First-principles data

Calculations on B on the Si site neighboring K at an interstitial site in α-quartz SiO₂ (charge +1, spin 1/2, about C1 symmetry, nucleus: K with 7 O at 2.44 to 2.93 Å, part of the defect, 2.44 Å from the atom with the most spin) with r2SCAN on HSE06 geometries yield a ³⁹K nuclear quadrupole coupling constant (NQCC), eQV_zz/h of 3.83 MHz and a net unpaired spin inside the atomic Voronoi polyhedron of -0.002 electrons.